Calculated properties

- CuGa3O6 (Pc): DFT-r2SCAN density ρ 6.38 g/cm^3, energy above the convex hull of competing phases 38 meV/atom, cohesive energy (E_coh) 4.63 eV/atom
- In3Ti2N5 (Cmc21): DFT-r2SCAN density ρ 5.56 g/cm^3, energy above the convex hull of competing phases 236 meV/atom, cohesive energy (E_coh) 4.66 eV/atom